DFT results

Within HSE06, SnCdNa$_2$O$_4$ (No. 10) is found to have a computed minimum direct band gap of 2.84 eV. Within r2SCAN, ZrCa$_2$Si$_3$O$_{10}$ (No. 2) is found to have a computed minimum direct band gap of 5.29 eV. RbZnAs (P63/mmc) was studied in HSE06, where its computed minimum direct band gap equals 1.09 eV. Within HSE06, KSn2Se4 (Cm) is found to have a computed minimum direct band gap of 2.25 eV.